Crystal	Space group	Theory	Crystallographic density D_x [g/cc]	Energy relative to the most stable decomposition products [meV per atom]	E_coh [eV per atom]	D(E_F) [per eV per atom]
Hf4AuTe8	P-3m1	DFT (r2SCAN)	8.24	97	4.44	0.37